Au4Al5Sn3 (P-42m); PET-OMat-S (machine-learned potential); bulk modulus B0: 81 GPa
Cs4HgP2 (R-3m); LDA; mh* (harmonic average over directions): 1.024 mₑ
hafnium(IV) selenide (HfSe2), atomically thin sheet; r2SCAN; computed band gap: 1.04 eV
Y2AlBN4 (Pm); PET-OMat-S (machine-learned potential); ΔEf: -1.16 eV/atom
Sr2RuSnO6 (P4/mmm), at 8 GPa; PBE (remark: not the ground state); lattice parameter along the a axis: 3.954 angstrom; lattice constant c: 8.061 angstrom; ρ: 6.468 g/cm³; ⟨dNN⟩: 2.139 angstrom; smallest first-neighbour distance of oxygen: 1.977 angstrom; longest O–neighbour distance in the first coordination sphere: 2.046 angstrom
Ti4Cr2AlSn4 (Immm); PBE; ΔEf: -0.09 eV/atom
WGeSi (I4mm); PBE; density of electronic states g(E) within roughly 0.2 eV on either side of the Fermi level: 0.159 states/eV per atom; average Fermi velocity: 4.945 10⁵ m/s
rhombohedral moly disulfide, +2.25% biaxial strain in (0001), no Poisson relaxation; PBE+D3(BJ); ⟨dNN⟩: 2.416 angstrom; smallest first-neighbour distance of sulfur: 2.416 angstrom; longest S–neighbour distance in the first coordination sphere: 2.417 angstrom